We ran PBEsol+D3(BJ) on B3N2P (Fmm2) and found that its calculated band-gap energy is 0.2 eV.
We ran PET-MAD-S 1.6 (machine-learned potential) on PbZn2SnS4 (Pmmm) and found that its heat of formation is -0.5 eV per atom.
When Zn2SiO4-V (Imma) is calculated with r2SCAN, the average electron effective mass is 0.32 m0.
When InGaAlSb3 (Cm) (+1.5% [001] uniaxial strain) is calculated with GW (G₀W₀@r²SCAN), the calculated band-gap energy is 1.1 eV.
When TaRuCoGa (P-42m) is calculated with SOGGA, the magnetic moment per atom is 0.2 μB/atom.
We ran SOGGA on SrMoCO2 (P4/mmm) and found that its atomic volume is 13 Å³ per atom.
When Pt5PdZn4 (P4/mmm) is calculated with r2SCAN, the atomic volume is 14 Å³ per atom.
When Sn4HgSe5 (I4/mmm) is calculated with PET-OMat-S (machine-learned potential), the heat of formation is -0.4 eV per atom.
We ran HSE06@PBE on La2AlLuO6 (Pm) (+1% uniaxial strain along [001]) and found that its calculated band-gap energy is 5.0 eV.
When Zr2GeC (P63/mmc) (at the lattice parameters of Zr2PbC) is calculated with r²SCAN+SOC, the mean density of states in a window of roughly ±0.2 eV centred on E_F is 0.439 states/eV per atom.
We ran r2SCAN on KHgPS4 (I-4) (remark: doubtful) and found that its directional harmonic mean hole mass ⟨1/m_h*⟩⁻¹ is 2.760 m0.
When Li4TeO5 (I4/m) is calculated with r2SCAN (remark: doubtful), the directional harmonic mean hole mass ⟨1/m_h*⟩⁻¹ is 3.625 m0.
When GaAl2P3 (P3m1) (+1.6% [0001] uniaxial strain, lateral dimensions fixed) is calculated with r2SCAN, the minimum optical phonon frequency ω_min at the Γ point (imaginary modes negative) is 89.95 cm^-1.
When MoZr5N5 (C2/m) (at the lattice parameters of HfZr5N5) is calculated with r2SCAN, the mean density of states in a window of roughly ±0.4 eV centred on E_F is 0.504 states/eV per atom.
When YAl2BN4 (P2/m) is calculated with HSE06, the calculated minimum vertical band gap is 2.090 eV.
We ran PET-OMat-S (machine-learned potential) on Y5CuIn4 (P4/mmm) (remark: without LO-TO splitting) and found that its highest phonon wavenumber at q = 0 (without LO–TO splitting) is 146 cm^-1.